First-principles data

DFT (r2SCAN) gives the Ba8La15TiO32 (010) surface (C2/m, no. 12) (remark: may be polar) a γ_surf of 0.82 J m⁻².